- chalcopyrite TlCuS2 [I-42d]: r²SCAN average frequency weighted by the Tl partial VDOS 75 cm-1, average frequency weighted by the Cu partial VDOS 115 cm-1, average frequency weighted by the S partial VDOS 241 cm-1
- Ga1 Zr1 [#141]: r²SCAN average frequency weighted by the Zr partial VDOS 157 cm-1, average frequency weighted by the Ga partial VDOS 179 cm-1
- Mn1 O6 Ta1 W1 [#102]: r2SCAN+U average frequency weighted by the Mn partial VDOS 194 cm-1, average frequency weighted by the Ta partial VDOS 166 cm-1, average frequency weighted by the W partial VDOS 180 cm-1, average frequency weighted by the O partial VDOS 448 cm-1
- Cl15 Co1 Zr6 [#229]: r²SCAN average frequency weighted by the Co partial VDOS 284 cm-1, average frequency weighted by the Zr partial VDOS 180 cm-1, average frequency weighted by the Cl partial VDOS 179 cm-1
- Fe1 Ir1 Mg2 O6 [#146]: r2SCAN+U average frequency weighted by the Mg partial VDOS 324 cm-1, average frequency weighted by the Fe partial VDOS 235 cm-1, average frequency weighted by the Ir partial VDOS 195 cm-1, average frequency weighted by the O partial VDOS 447 cm-1
- kappa-phase Zr₉Mo₄Fe: r²SCAN average frequency weighted by the Zr partial VDOS 141 cm-1, average frequency weighted by the Mo partial VDOS 163 cm-1, average frequency weighted by the Fe partial VDOS 167 cm-1
- CaAlF5 [P21/c]: r²SCAN average frequency weighted by the Ca partial VDOS 237 cm-1, average frequency weighted by the Al partial VDOS 459 cm-1, average frequency weighted by the F partial VDOS 315 cm-1
- Cs2 O13 V5 [#107]: r2SCAN+U average frequency weighted by the Cs partial VDOS 56 cm-1, average frequency weighted by the V partial VDOS 397 cm-1, average frequency weighted by the O partial VDOS 418 cm-1
- Ga1 Ni1 Se8 V3 [#160]: r²SCAN average frequency weighted by the Ni partial VDOS 165 cm-1, average frequency weighted by the Ga partial VDOS 174 cm-1, average frequency weighted by the V partial VDOS 210 cm-1, average frequency weighted by the Se partial VDOS 152 cm-1
- Ag1 P2 Se6 V1 [#1]: r2SCAN+rVV10 average frequency weighted by the Ag partial VDOS 52 cm-1, average frequency weighted by the V partial VDOS 213 cm-1, average frequency weighted by the P partial VDOS 374 cm-1, average frequency weighted by the Se partial VDOS 141 cm-1
- O6 Pd3 Sr1 [#65]: r²SCAN ⟨ωph⟩ 365 cm-1, Debye temperature ΘD based on the mean phonon frequency ⟨ω⟩ 701 K, maximum phonon gap 0 cm-1, vibrational energy at 0 K 67.9 meV/atom, cV(298 K) 0.376 kJ/(kg K)
- Li1 Mn1 Sb1 [#129]: r²SCAN average frequency weighted by the Li partial VDOS 275 cm-1, average frequency weighted by the Mn partial VDOS 149 cm-1, average frequency weighted by the Sb partial VDOS 110 cm-1
- O4 Sn1 W1 [#198]: r²SCAN average frequency weighted by the Sn partial VDOS 119 cm-1, average frequency weighted by the W partial VDOS 195 cm-1, average frequency weighted by the O partial VDOS 423 cm-1
- Co1 O7 P2 Zn1 [#14]: r2SCAN+U average frequency weighted by the Zn partial VDOS 177 cm-1, average frequency weighted by the Co partial VDOS 193 cm-1, average frequency weighted by the P partial VDOS 646 cm-1, average frequency weighted by the O partial VDOS 526 cm-1
- Ge1 Nb2 O6 [#9]: r²SCAN average frequency weighted by the Ge partial VDOS 172 cm-1, average frequency weighted by the Nb partial VDOS 250 cm-1, average frequency weighted by the O partial VDOS 423 cm-1
- ZnMnSeS [R3m]: r²SCAN average frequency weighted by the Zn partial VDOS 147 cm-1, average frequency weighted by the Mn partial VDOS 161 cm-1, average frequency weighted by the Se partial VDOS 156 cm-1, average frequency weighted by the S partial VDOS 248 cm-1
- Cl6 Cs2 Se1 [#225]: r2SCAN+rVV10 average frequency weighted by the Cs partial VDOS 58 cm-1, average frequency weighted by the Se partial VDOS 186 cm-1, average frequency weighted by the Cl partial VDOS 151 cm-1
- ordered Mg₀.₅Cd₀.₅Te [#160]: r2SCAN+rVV10 average frequency weighted by the Mg partial VDOS 227 cm-1, average frequency weighted by the Cd partial VDOS 95 cm-1, average frequency weighted by the Te partial VDOS 100 cm-1
- B1 F1 Mg2 O3 [#62]: r²SCAN average frequency weighted by the Mg partial VDOS 328 cm-1, average frequency weighted by the B partial VDOS 921 cm-1, average frequency weighted by the O partial VDOS 518 cm-1, average frequency weighted by the F partial VDOS 311 cm-1
- ZrVSi2O7 [C2]: r2SCAN+U average frequency weighted by the Zr partial VDOS 227 cm-1, average frequency weighted by the V partial VDOS 230 cm-1, average frequency weighted by the Si partial VDOS 591 cm-1, average frequency weighted by the O partial VDOS 500 cm-1
- Au1 P1 S2 [#6]: r2SCAN+rVV10 average frequency weighted by the Au partial VDOS 79 cm-1, average frequency weighted by the P partial VDOS 373 cm-1, average frequency weighted by the S partial VDOS 256 cm-1
- H3 Li1 O6 Se2 [#7]: r²SCAN average frequency weighted by the Li partial VDOS 307 cm-1, average frequency weighted by the H partial VDOS 1552 cm-1, average frequency weighted by the Se partial VDOS 242 cm-1, average frequency weighted by the O partial VDOS 425 cm-1
- K5Li2EuF10 [Pnma]: r²SCAN average frequency weighted by the K partial VDOS 138 cm-1, average frequency weighted by the Li partial VDOS 495 cm-1, average frequency weighted by the Eu partial VDOS 140 cm-1, average frequency weighted by the F partial VDOS 234 cm-1
- B4 V3 [#71]: r²SCAN average frequency weighted by the V partial VDOS 310 cm-1, average frequency weighted by the B partial VDOS 655 cm-1
- B-type Dy₂O₃: r²SCAN average frequency weighted by the Dy partial VDOS 143 cm-1, average frequency weighted by the O partial VDOS 405 cm-1
- MnThTe3 [Cmcm]: r2SCAN+rVV10 average frequency weighted by the Mn partial VDOS 118 cm-1, average frequency weighted by the Th partial VDOS 88 cm-1, average frequency weighted by the Te partial VDOS 103 cm-1
- Ag2 Ba2 F2 S1 Se1 [#99]: r²SCAN average frequency weighted by the Ag partial VDOS 66 cm-1, average frequency weighted by the Ba partial VDOS 99 cm-1, average frequency weighted by the Se partial VDOS 124 cm-1, average frequency weighted by the S partial VDOS 185 cm-1, average frequency weighted by the F partial VDOS 228 cm-1
- CrB-type HfAl [#63]: r²SCAN average frequency weighted by the Hf partial VDOS 112 cm-1, average frequency weighted by the Al partial VDOS 290 cm-1
- BaCl₂·H₂O [#62]: r²SCAN average frequency weighted by the Ba partial VDOS 83 cm-1, average frequency weighted by the O partial VDOS 377 cm-1, average frequency weighted by the H partial VDOS 1623 cm-1, average frequency weighted by the Cl partial VDOS 132 cm-1
- Al2 Mn1 O8 Te1 [#65]: r2SCAN+U average frequency weighted by the Mn partial VDOS 356 cm-1, average frequency weighted by the Al partial VDOS 399 cm-1, average frequency weighted by the Te partial VDOS 268 cm-1, average frequency weighted by the O partial VDOS 516 cm-1
- Lu4 O9 Sr3 [#146]: r²SCAN average frequency weighted by the Sr partial VDOS 136 cm-1, average frequency weighted by the Lu partial VDOS 144 cm-1, average frequency weighted by the O partial VDOS 377 cm-1
- F1 Na3 O4 W1 [#62]: r²SCAN average frequency weighted by the Na partial VDOS 194 cm-1, average frequency weighted by the W partial VDOS 191 cm-1, average frequency weighted by the O partial VDOS 438 cm-1, average frequency weighted by the F partial VDOS 253 cm-1